DFT results

IrSbTe (P213, #198) by HSE06 with spin-orbit coupling where it matters, at 300 K => HSE06 electron DOS mass 0.71 m_0
V3B2 (P4/mbm, #127) by phonons alone in r²SCAN, at 300 K => r2SCAN electron mean free path at room temperature, including any spin-orbit correction 15.5 nm, intrinsic (phonon-limited) resistivity ρ_e-ph at room temperature (r²SCAN plus SOC correction, if any) 9.70 micro-ohm cm
CaNb4O6 (P4/mmm, #123) by r2SCAN => formation enthalpy -2.58 eV atom⁻¹
In4AsSe3 (I4/mmm, #139) by r²SCAN+rVV10 => bulk modulus B 66 GPa
ErCoC (P42/mmc, #131) by r2SCAN => average volume per atom 14.8 A^3/atom
Mg3Bi2Te (C2/m, #12), (001) surface by r²SCAN+rVV10 => ionisation energy 4.61 eV
Ca3Ga3Al (C2/m, #12) by Meep, on r²SCAN => 193 nm extinction ratio as a wire-grid polarizer 11.6 dB, pass-axis transmittance of the wire grid at 193 nm 26 %
LaIr2As2 (P4/nmm, #129) by rev-vdW-DF2 => magnetization M 0.00 μB per atom
ZrPd8In7 (Pm-3m) by r2SCAN => density 10.29 g/cm^3, formation energy ΔE_cp relative to the most competing phases 33 meV per atom, cohesive energy 4.05 eV atom⁻¹, total DOS at the Fermi energy 0.38 per eV per atom
mullite-type BiMn2O5 by r2SCAN => magnetization M 0.00 μB per atom
Sr4Nb2O9 (P63/m, #176) by HSE06 => optical dielectric constant 3.38, min ω_opt(Γ) 41 cm^-1, frequency of the highest optical mode at the Γ point (LO–TO splitting included) 820 cm^-1
Ag2CdSiTeS3 (Cm, #8) by r²SCAN+rVV10 => formation enthalpy -0.44 eV atom⁻¹
LaMg3Ga2 (C2/m) by r2SCAN => average volume per atom 22.9 A^3/atom
Ag3ZnIn (P213) by r²SCAN, from the optical spectrum => Drude plasma energy ħω_p 3.82 eV
antifluorite Li2S (Fm-3m) by r²SCAN+rVV10 => magnetization M 0.00 μB per atom
Zr4CuAl (P-6m2, #187) by r2SCAN => formation enthalpy -0.18 eV atom⁻¹
Mg3NiO4 (Pm-3m, #221) by HSE06, on the structure from r²SCAN, of the electrons alone, at long wavelengths => refractive index 1.880, birefringence 0.000
Mg5CdS6 (P31m) by r2SCAN => density 2.55 g/cm^3, formation energy ΔE_cp relative to the most competing phases 19 meV per atom, cohesive energy 3.79 eV atom⁻¹
Cu2ZnSiSe2S2 (C2) by HSE06 => calculated band-gap energy 2.06 eV
Zn2Al4Si5O18 (Cccm, #66) by HSE06 => calculated E_g^dir 6.36 eV
CsGaS2-mC16 by HSE06 => magnetization M 0.00 μB per atom
Li2Pd (P6/mmm, #191) by r²SCAN+rVV10 => formation enthalpy -0.31 eV atom⁻¹
MgZnTeSe (R3m), temperature: 300 by Boltzmann equation in PET-MAD, on a structure that the potential relaxed and DFT didn't => relative coherence contribution to the lattice thermal conductivity at room temperature (BTE, machine-learned potential) 0.89 %, proportion of heat-carrying phonon scattering due to 4-phonon interactions at room temperature (Peierls-Boltzmann equation, machine-learning force field) 16.2 %, phonon MFP at 50% of cumulative κ_L at room temperature from the Boltzmann transport equation with an MLIP 65.4 nm, κ_L along a at room temperature (MLIP, BTE) 7.94 W m-1 K-1, lattice thermal conductivity along the b axis at room temperature from the Boltzmann transport equation with a machine-learning potential 7.94 W m-1 K-1, c-axis κ_lat at room temperature from Boltzmann transport with a machine-learned force field 8.12 W m-1 K-1
NaAuIn2 (Cmcm, #63) by optB86b-vdW => average volume per atom 23.4 A^3/atom